Computed values

At the rev-vdW-DF2 level, CoH(PF$_3$)$_4$* → CoH(PF$_3$)$_3$* + PF$_3$* over CoSi(100) terminated by Co and Si, I precoverage 3.8 nm⁻² (lateral cell area: 1.56 nm²) (remark: the search may have missed a lower arrangement of the layer) shows a r(Co···P) of the scissile bond in the transition structure of 3.10 Å, an absolute value of the transition-state imaginary frequency, frozen slab of 66 cm^-1, a net Bader charge on the adsorbate in the activated complex of -0.45 e and a ZPE correction to E$_a$,fwd of -0.07 eV.